Calculated properties

monoclinic PdAg4Sn [C2/m], (100) face, 8.6-Å-thick slab / HSE06 / density of states N(E) averaged over approximately E_F ± 0.2 eV: 0.201 states/eV per atom
orthorhombic Au7Zn2Ga2 [Imm2], (010) face, 6.2-Å-thick slab / HISS / density of states N(E) averaged over approximately E_F ± 0.2 eV: 0.223 states/eV per atom
rhombohedral Zr3NbS8 [R-3m], isolated sheet, 1 ML / HSE06 / density of states N(E) averaged over approximately E_F ± 0.2 eV: 0.387 states/eV per atom
rhombohedral AgSb2Te4 [R-3m], isolated sheet, 1 ML / r²SCAN / density of states N(E) averaged over approximately E_F ± 0.2 eV: 0.418 states/eV per atom
ε-Ti2N [P42/mnm], (001) surface, 4.5 Å film / r²SCAN / density of states N(E) averaged over approximately E_F ± 0.2 eV: 0.962 states/eV per atom
Co2Pt, (110) film, about 7 Å thick ({100} on the underlying cubic axes), with Ni for the outermost Co / PBEsol+SOC / density of states N(E) averaged over approximately E_F ± 0.2 eV: 1.387 states/eV per atom / largest on-site spin moment: 1.790 μB / largest absolute orbital contribution to an atom's magnetic moment: 0.114 μB
BaTiH4 [R-3m], (11-20) surface, 8.6 Å film / r²SCAN / density of states N(E) averaged over approximately E_F ± 0.2 eV: 0.337 states/eV per atom
WCuAl [P3112], (0001) surface, 6.4 Å film / PBEsol / density of states N(E) averaged over approximately E_F ± 0.2 eV: 0.698 states/eV per atom
rhombohedral Pd3AuSb8 [R-3], (0001) face, 11.3-Å-thick slab / mBEEF / density of states N(E) averaged over approximately E_F ± 0.2 eV: 0.449 states/eV per atom
orthorhombic Pd7SnP2 [Fmmm] / HISS / density of states N(E) averaged over approximately E_F ± 0.2 eV: 0.350 states/eV per atom
trigonal Mg6PtAg2 [P-3m1], (10-10) face, 16.2-Å-thick slab / r2SCAN+SOC (remark: doubtful: the cells may differ in a second way, such as a distortion that only some of them made, so their differences needn't come from the stated change) / density of states N(E) averaged over approximately E_F ± 0.2 eV: 0.395 states/eV per atom
L12 Fe3Ga, (311) face, 6.5-Å-thick slab / HSE06 / density of states N(E) averaged over approximately E_F ± 0.2 eV: 0.306 states/eV per atom / spin polarization near E_F: -16.74 % / largest on-site spin moment: 3.217 μB